{"formula": "PtRh2Ru(1 0 0)", "sg": "#119", "case": "film thickness 7.6 Å", "xc": "PET-OMAD-S (machine-learned potential)", "E_surf [J/m2]": 2.69}
{"formula": "GeRh4Sb3Sr2", "sg": "#115", "case": "neutral Rh-site vacancy (site 1 of 3), 30-atom supercell", "xc": "r²SCAN", "density of electronic states g(E) within roughly 0.4 eV on either side of the Fermi level [states/eV per atom]": 0.575}